First-principles data

delafossite CuAlO2 (space group R-3m), (11-20) surface, 8.5 Å film | r²SCAN-L (remark: doubtful: it includes the strain energy of another functional's geometry) | surface energy γ 1.47 J/m²
VAsTe (space group Immm) | DFT-r2SCAN | net spin moment 0.34 μB per atom
C4MoTi7 (space group R3m, no. 160), V_{Ti}⁰ defect (site 2 of 3), cell size N_atoms = 24 | DFT-r2SCAN | mean outward relaxation of the nearest neighbours around the defect 0.049 Å | displacement d_max of the most displaced host atom 0.090 Å
CuInMgPt (110) (space group F-43m, no. 216), 9.0 Å thick film | HSEsol (remark: doubtful: it includes the strain energy of another functional's geometry) | surface energy γ 1.09 J/m²